First-principles data

- CoAuF8 in C2/m: r2SCAN+U ρ 5.17 g/cm^3, ΔE vs. competing phases 16 meV atom⁻¹